First-principles data

## CaO₂ (I4₁/amd)
r²SCAN results
energy relative to the Immm structure: 810.9 meV/atom

## γ-nitrogen (N)
RPA@r2SCAN results
energy relative to the Immm structure: -2.69 meV/atom